{"formula": "Zn₂Cu₅Mg", "sg": "Immm", "xc": "r2SCAN meta-GGA", "mean Mg Bader volume [Å^3]": 5.7, "mean Cu Bader volume [Å^3]": 13.9, "mean Zn Bader volume [Å^3]": 14.2}
{"formula": "Ba6Ag5Ga", "sg": "Immm", "xc": "r2SCAN meta-GGA", "optical absorption per unit volume of a small spherical particle in water between 400 and 700 nm [μm²/μm³]": 24, "optical absorption per unit volume of a small spherical particle in water between 700 and 1350 nm [μm²/μm³]": 14}